First-principles data

crystal	case	method	remark	result
β-Si3N4(0001) terminated with 6.0 NH2 and 6.0 NH groups per nm²	reaction N-H* + AlH3(NEtMe2) → N-AlH2(NEtMe2)* + H2 (first ligand exchange), A_cell = 1.50 nm²	transition-state theory on HSE06-D3(BJ)//r2SCAN+rVV10 with a CCSD(T) cluster correction	r2SCAN+rVV10 missed its lab check on barriers	log10 of the first-order rate constant in s⁻¹ for barrier crossing from the adsorbed state at 100 °C -1.5; log10 of the first-order rate constant in s⁻¹ for barrier crossing from the adsorbed state at 200 °C 1.5; log10 of the first-order rate constant in s⁻¹ for barrier crossing from the adsorbed state at 300 °C 3.5; log10 of the first-order rate constant in s⁻¹ for barrier crossing from the adsorbed state at 400 °C 5.0
OH-terminated α-cristobalite SiO2(101) with 4.9 OH nm⁻² as single silanols	reaction Si-O-H* + InMe3 → Si-O-InMe2* + CH4 (next cycle's ligand exchange; following O-H* + SiCl4 → O-SiCl3* + HCl and then O-SiCl3* + H2O → O-SiCl2(OH)* + HCl and then O-SiCl2(OH)* + H2O → O-SiCl(OH)2* + HCl and then O-SiCl(OH)2* + H2O → O-Si(OH)3* + HCl; the grafted Si is bonded to one O of the surface), A_cell = 1.63 nm²	transition-state theory on HSE06-D3(BJ)//r2SCAN+rVV10 with a CCSD(T) cluster correction	r2SCAN+rVV10 missed its lab check on barriers	log10 of the first-order rate constant in s⁻¹ for barrier crossing from the adsorbed state at 300 °C 6.3; log10 of the first-order rate constant in s⁻¹ for barrier crossing from the adsorbed state at 400 °C 7.3